Calculated properties

PBEsol gives ScAl₄BN₆ [P3m1] (under 1.5 GPa pressure) a relative change in volume ΔV/V_0 of -0.760 %.

r2SCAN gives MoNi intermetallic [P4/mmm] a volume of 12.9 A^3/atom.

PBEsol predicts that NiAs-type titanium monoantimonide [P6₃/mmc] has an average DOS within approximately ±0.2 eV of the Fermi level of 0.862 states/eV per atom.

WC predicts that cubic lanthanum orthoferrite [Pm3̄m] (under 4 GPa pressure) has an average DOS within approximately ±0.2 eV of the Fermi level of 0.490 states/eV per atom and an electron spin polarization in an energy window around E_F of -63.35 %.

PBEsol predicts that InSc3O6 [Cm] (+3.6% biaxial strain in the (010) plane) has a m_e* of 0.57 mₑ.

PBE gives TmTa₄Mn₈ intermetallic [I4/mmm] (remark: 4f levels left out) a calculated band gap on the k-point mesh, which may exceed the true gap (0 if below 0.1 eV) of 0.00 eV.

TASK predicts that tellurium diiodide (TeI₂) [P4₂/mnm] has a m_e* of 1.01 mₑ.

GW (G0W0 from LDA) predicts that PbGe₂C₃ [P3m1] has a calculated bandgap of 1.30 eV.

PBE+D3(BJ) predicts that the hafnium platinum chloride HfPtCl₆ [P312] (under 3 GPa pressure) has an average DOS within approximately ±0.2 eV of the Fermi level of 0.821 states/eV per atom.

PBEsol+D3 gives InAlO3 [R3] (remark: doubtful: it includes the strain energy of another functional's geometry) a formation energy of -2.36 eV per atom.

r2SCAN gives ordered Sn₀.₅Ge₀.₅O₂ [P321] (under 0.5 GPa pressure) a relative change in volume ΔV/V_0 of -1.469 %.

PBEsol predicts that In₂Ga₂P₃As [R3m] (+3% axial strain in the [0001] direction) has a volume of 23.8 A^3/atom.